DFT results

With r²SCAN+U, we obtain for Ba5Y8Mn4O21 (barium yttrium manganese oxide) (space group I4/m, No. 87) a magnetic moment of 0.00 μB/atom.

With r²SCAN+U, we obtain for Ba3InPu2O9 (barium indium plutonium oxide) (space group P1, No. 1) a magnetic moment of 0.00 μB/atom.

Calculations on the La-Mn-Sn compound La3Mn2Sn7 (space group Cmmm, No. 65) with r²SCAN yield a magnetic moment of 0.00 μB/atom.

Calculations on double perovskite Y2CoMnO6 with r²SCAN+U yield a magnetic moment of 0.60 μB/atom.

With r²SCAN, we obtain for the Fe-Pd-Al compound Fe2PdAl3 (space group P4/mmm, No. 123) a magnetic moment of 0.00 μB/atom.

With r²SCAN, we obtain for LaBiRu2O7 (lanthanum bismuth ruthenium oxide) (space group Imma, No. 74) a magnetic moment of 0.00 μB/atom.

Calculations on Na2LiMnAs2 (sodium lithium manganese arsenide) (space group Ibam, No. 72) with r²SCAN yield a magnetic moment of 0.67 μB/atom.

Calculations on FeNi5Ir2 (space group Pbam) with r²SCAN yield a magnetic moment of 1.04 μB/atom.

Calculations on the Ti-V-Ir compound TiV2Ir (space group Ama2, No. 40) with r²SCAN yield a magnetic moment of 0.00 μB/atom.

Calculations on Cu3GeBr2F6 (space group C2/m, No. 12) with r²SCAN+U yield a magnetic moment of 0.08 μB/atom.

With r²SCAN+U, we obtain for AgPu2F8 (silver plutonium fluoride) (space group P-1, No. 2) a magnetic moment of 0.82 μB/atom.

Calculations on V4SnGeN2 (space group P-6m2) with r²SCAN yield a magnetic moment of 0.06 μB/atom.

Calculations on the W-Ru-Ir compound W2RuIr9 (space group P4/mmm, No. 123) with r²SCAN yield a magnetic moment of 0.00 μB/atom.

Calculations on NiVSe2 (nickel vanadium selenide) (space group P21/m, No. 11) with r²SCAN yield a magnetic moment of 0.27 μB/atom.

Calculations on the Sc-Mn-Ga compound ScMn5Ga7 (space group Imm2, No. 44) with r²SCAN yield a magnetic moment of 0.00 μB/atom.

With r²SCAN+rVV10, we obtain for Tl4U3PuSe8 (thallium uranium plutonium selenide) (space group R-3m, No. 166) a magnetic moment of 0.88 μB/atom.

With r²SCAN, we obtain for the La-Co-Zn compound La8CoZn2 (space group C2/m, No. 12) a magnetic moment of 0.00 μB/atom.

With r²SCAN+U, we obtain for BaMnB2O5 (space group P21/c) a magnetic moment of 0.00 μB/atom.

Calculations on Ac3NiGa2O9 (actinium nickel gallium oxide) (space group P-3m1, No. 164) with r²SCAN+U yield a magnetic moment of 0.07 μB/atom.

Calculations on the Zr-Mn-Ga compound ZrMn2Ga4 (space group I4/mmm, No. 139) with r²SCAN yield a magnetic moment of 0.00 μB/atom.

Calculations on Rb2U2PuTe6 (rubidium uranium plutonium telluride) (space group C2/m, No. 12) with r²SCAN+rVV10 yield a magnetic moment of 0.00 μB/atom.

With r²SCAN+U, we obtain for HgV2(P2O7)2 (space group P-1, No. 2) a magnetic moment of 0.19 μB/atom.

Calculations on MnGaAlSe4 (manganese gallium aluminum selenide) (space group I-4, No. 82) with r²SCAN+rVV10 yield a magnetic moment of 0.00 μB/atom.

Calculations on Fe3PtP8 (iron platinum phosphide) (space group P2/m, No. 10) with r²SCAN yield a magnetic moment of 0.00 μB/atom.